formula, space group, system, method, remark, result
tetragonal Hf2N2OTi, I4/mmm, at 4 GPa, PBEsol, -, cell parameter a 3.121 angstrom; c-axis length 13.10 angstrom; density ρ 11.69 g/cm3; mean nearest-neighbour (NN) spacing 2.163 angstrom; minimum first-shell distance around N 2.151 angstrom; longest N bond length in the first coordination shell 2.223 angstrom
hexagonal titanium nitride, P6_3/mmc, -, SCAN, doubtful, avg. Fermi velocity vF 3.655 10⁵ m/s
trigonal ordered Cd0.5Zn0.5Te, P3m1, +1.5% biaxial strain in the (0001) plane, bond-order (force field), -, lowest ω_opt(Γ) (< 0 if imaginary) 62.63 cm⁻¹
trigonal CN3TaW3, P3m1, -, PBEsol, -, density ρ 15.81 g/cm3; mean nearest-neighbour (NN) spacing 2.182 angstrom; cell parameter a 2.891 angstrom; c-axis length 11.41 angstrom; average Ta-site bond length (6 nearest neighbors) 2.240 angstrom